Calculated properties

| formula | space group | system | theory | remark | result |
|---|---|---|---|---|---|
| Pb3SeTe2 | #139 | (1 1 0) facet, 6.3 Å film | GGA-PBEsol | - | electron affinity χ 3.48 eV |
| Cs2O6BrCl | #8 | - | GGA-PBEsol | - | ΔEf -0.83 eV per atom |
| KLiTe | #129 | arsenic-on-tellurium substitution, under -1% of biaxial strain in the (001) plane, 1 in 8 | GGA-PBEsol | - | energy of substitution 2.48 eV |
| molybdomenite (PbSeO3) | - | two-dimensional (2D) nanosheet, 2 layers | r2SCAN+rVV10 | doubtful | mh* (harmonic average over directions) 2.862 mₑ |
| Y2GeI2 | #166 | - | PET-OMAD-S (machine-learned potential) | doubtful: it includes the strain energy of another functional's geometry | ΔEf -1.37 eV per atom |
| Ni2SbTe2 | P63/mmc | (11-20) surface, 7.8 Å film | GGA-PBE | - | E_surf 0.70 J/m^2 |
| Cd4SSeTe2 | #8 | - | MACE-MPA-0+D3(BJ) (machine-learned potential) | - | wavenumber of the lowest-lying optical phonon at the Brillouin zone centre (negative if imaginary) 27.81 1/cm |
| vaesite (NiS2) | - | (0 0 1) facet, 11.0 Å film | GGA-PBEsol | - | workfunction 4.95 eV |
| ordered Sc0.5In0.5N | #59 | - | PET-OMat-S (machine-learned potential) | - | V/N 12.3 Å³/atom |
| LaMnSi | #129 | (1 0 0) facet, 8.0 Å film | GGA-PBE | - | mean nearest-neighbour distance 2.552 Å; slab thickness d between the centres of the outermost atoms 6.240 Å; shortest interatomic distance 2.337 Å |
| spinel CuCo2S4 | - | silicon-on-cobalt substitution, 12.5% Si | r²SCAN | - | cell parameter a 9.456 Å; average nearest-neighbor distance at the 6-coordinate dopant site 2.287 Å; per-atom volume change ΔV/V0 1.012 % |
| NaAu2 | #141 | neutral gold monovacancy, under -0.5% of biaxial strain in the (001) plane, 24-atom cell, Na-rich | GGA-PBE | - | E_form 0.37 eV |
| ordered Ga0.5Al0.5N | #26 | - | PET-MAD-S 1.6 (machine-learned potential) | - | ΔEf -1.16 eV per atom |
| CuPt-ordered In0.5Ga0.5Sb | #160 | (11-20) facet, 8.9 Å film | GGA-PBEsol | - | electron affinity χ 3.98 eV |
| MoReS4 | #12 | two-dimensional (2D) nanosheet, 1 layer | optB88-vdW | - | workfunction 4.70 eV |
| Pd2Pt2Cd8Mg3Zn | #42 | - | GGA-PBE | - | calculated density 9.157 g/cm3; mean nearest-neighbour distance 2.844 Å; cell parameter a 6.202 Å; lattice parameter b 9.350 Å; c 20.52 Å; average distance from Zn to its 12 nearest neighbors 2.954 Å |
| SrGa2 | #191 | potassium-on-strontium substitution, 1 in 8 | vdW-DF2 | doubtful: it includes the strain energy of another functional's geometry | energy of substitution 1.00 eV |
| tetragonal BaO2 | - | (0 0 1) facet, 13.5 Å film | HSE06@PBE | - | computed bandgap 4.05 eV |
| Sn2ZnO3 | #11 | two-dimensional (2D) nanosheet, 2 layers | PBE+D3 | - | electron affinity χ 3.24 eV |
| ordered Ga1.5Al0.5O3 | #146 | neutral aluminum-on-gallium antisite (site 3 of 3), 40-atom cell, from the pure elements | PW91 | doubtful: it includes the strain energy of another functional's geometry | E_form -2.90 eV |
| SrZrO2 | R3m | - | GGA-PBE | - | conduction-band effective mass 1.08 mₑ |
| ordered MoSe0.25Te1.75 | #6 | - | r²SCAN | - | computed largest Eg near the Fermi energy 0.779 eV; computed HOMO-LUMO gap 0.779 eV |
| Hf3Nb2C2N3 | #44 | - | r²SCAN | - | V/N 11.5 Å³/atom |
| CsLiBr2 | P4/nmm | - | r²SCAN | - | compression modulus 16 GPa |